Calculated properties

BaNaMg₂In₂ (P-3m1) (with the lattice vectors of BaCaMg₂In₂) was studied in DFT (r2SCAN), where its mean distance to the nearest neighbour equals 3.155 Å and its mean distance from the Na site to its 12 nearest neighbours equals 3.342 Å.
Ba₂AuN (R3m) was studied in DFT (r2SCAN), where its volume equals 28 Å³ per atom.
Cr₅Pb (Cmmm) was studied in MACE-MPA-0 (machine-learned potential), where its volume equals 14 Å³ per atom.
Within DFT (PBEsol), dilanthanum triselenide (P-3m1) is found to have a static dielectric constant of 20.
CaCo₂Si₂ (I4/mmm) (-2.4% equibiaxial strain in (001)) was studied in DFT (r2SCAN) (remark: without LO-TO splitting), where its highest zone-center phonon frequency equals 427 cm⁻¹.
Within HSE12s+SOC, cubic BaMoO₃ (-3% strain along [111], no Poisson relaxation) is found to have a density of states within about 0.2 eV of the Fermi level of 0.310 states/eV per atom, an energy relative to the unstrained cell of 11.98 meV/atom and a uniaxial stress, positive in tension of -10.37 GPa.
Within DFT (r2SCAN), BaCuGe3 (I4mm) (on the lattice of BaAuGe3) (remark: without LO-TO splitting) is found to have a highest zone-center phonon frequency of 186 cm⁻¹.
Within DFT (r2SCAN), Ba₂ZrPbO₆ (I4/m) is found to have a volume of 15 Å³ per atom.